Relaxed structures from a DFT study of these cases:
- Zr in place of one Pt atom 1.0 Å below the Si-terminated PtSi(011) surface; axes b < a < c
- Zr in place of one Pt atom 4.0 Å below the Si-terminated PtSi(011) surface; axes b < a < c

They can include metastable forms, forms that only their symmetry keeps from distorting, and reference structures, such as a clean host or a free molecule. Many lattices were held, and may come from another functional. Learned potentials proposed many of the starting structures, and made any amorphous part.

A slab (31 Pt, 32 Si and 1 Zr atoms), relaxed in rev-vdW-DF2 with the first 20 atoms held:
64
Lattice="8.9815 0 0 -1.863 8.7861 0 0 0 24.9" pbc="T T F"
Si 0.197 2.176 5.5
Si 5.962 3.749 5.5
Si 3.756 6.569 5.5
Si 0.54 8.143 5.5
Pt 2.426 1.629 6.359
Pt 6.959 1.682 6.359
Pt 5.985 6.022 6.359
Pt 1.537 6.075 6.359
Pt -0.69 4.241 6.709
Pt 3.758 4.189 6.709
Pt -1.664 8.582 6.709
Pt 2.869 8.634 6.709
Si 4.755 2.121 7.567
Si 1.539 3.695 7.567
Si -0.667 6.514 7.567
Si 5.098 8.088 7.567
Si 1.659 0.991 8.597
Si 7.425 2.565 8.597
Si 5.218 5.384 8.597
Si 2.002 6.958 8.597
Pt 3.859 0.463 9.509
Pt 8.39 0.516 9.505
Pt 2.985 4.91 9.533
Pt 7.411 4.872 9.51
Pt 5.203 3.034 9.815
Pt 0.725 3.074 9.77
Pt -0.239 7.431 9.793
Pt 4.287 7.471 9.811
Si 2.971 2.556 10.635
Si 0.76 5.355 10.625
Si 6.174 0.953 10.678
Si 6.526 6.962 10.669
Si -0.165 1.395 11.734
Si 6.589 4.251 11.719
Si 1.196 8.625 11.727
Si 3.444 5.833 11.755
Pt -0.155 3.711 12.491
Pt 4.419 3.751 12.635
Pt -1.019 8.135 12.599
Pt 3.413 8.13 12.629
Pt 2.133 1.91 12.798
Pt 1.22 6.276 12.816
Pt 6.658 1.842 12.901
Pt 5.72 6.353 12.872
Si 4.369 1.428 13.71
Si 2.104 4.16 13.69
Si -1.012 5.815 13.714
Si 5.723 8.584 13.984
Si 7.922 3.179 14.745
Si 4.729 4.737 14.92
Si 2.509 7.501 14.915
Si 1.052 0.192 14.958
Pt 1.145 2.582 15.574
Pt 5.657 2.554 15.556
Pt 0.28 6.845 15.599
Pt 4.758 7.112 15.729
Pt 3.322 0.815 15.76
Pt 2.503 5.138 15.808
Pt 6.964 5.172 15.798
Zr 7.962 0.986 16.473
Si 3.456 3.074 16.74
Si 7.106 7.391 16.748
Si 5.423 0.262 16.801
Si 0.239 4.585 16.794

A slab (31 Pt, 32 Si and 1 Zr atoms), relaxed in rev-vdW-DF2 with the first 20 atoms held:
64
Lattice="8.9815 0 0 -1.863 8.7861 0 0 0 24.9" pbc="T T F"
Si 0.197 2.176 5.5
Si 5.962 3.749 5.5
Si 3.756 6.569 5.5
Si 0.54 8.143 5.5
Pt 2.426 1.629 6.359
Pt 6.959 1.682 6.359
Pt 5.985 6.022 6.359
Pt 1.537 6.075 6.359
Pt -0.69 4.241 6.709
Pt 3.758 4.189 6.709
Pt -1.664 8.582 6.709
Pt 2.869 8.634 6.709
Si 4.755 2.121 7.567
Si 1.539 3.695 7.567
Si -0.667 6.514 7.567
Si 5.098 8.088 7.567
Si 1.659 0.991 8.597
Si 7.425 2.565 8.597
Si 5.218 5.384 8.597
Si 2.002 6.958 8.597
Pt 2.953 4.913 9.439
Pt 3.862 0.433 9.51
Pt 8.362 0.511 9.456
Pt 7.443 4.85 9.459
Pt 0.746 3.053 9.798
Pt 5.192 3.067 9.793
Pt -0.268 7.423 9.804
Pt 4.343 7.416 9.929
Si 6.145 0.958 10.607
Si 0.742 5.339 10.624
Si 2.989 2.556 10.655
Si 6.562 6.903 10.78
Si -0.178 1.484 11.67
Si 3.312 5.847 11.651
Si 1.13 8.631 11.721
Si 6.633 4.427 11.756
Pt -0.058 3.726 12.571
Pt -1.142 8.207 12.641
Pt 3.342 8.205 12.636
Pt 6.565 2.103 12.707
Pt 4.295 3.832 12.661
Pt 2.172 1.881 12.835
Pt 1.182 6.309 12.799
Zr 5.478 6.338 13.247
Si 7.497 0.112 13.618
Si -0.986 5.821 13.701
Si 4.419 1.493 13.753
Si 2.082 4.17 13.756
Si 1.187 0.239 14.947
Si 7.935 3.036 14.88
Si 2.605 7.459 14.939
Si 4.719 4.521 15.15
Pt 1.24 2.583 15.591
Pt 0.308 6.905 15.634
Pt 5.712 2.436 15.722
Pt 3.439 0.756 15.82
Pt 7.006 5.147 15.777
Pt 7.914 0.704 15.859
Pt 2.48 5.132 15.892
Pt 4.769 6.902 15.951
Si 5.644 0.205 16.84
Si 0.23 4.61 16.769
Si 7.084 7.418 16.774
Si 3.427 3 16.875
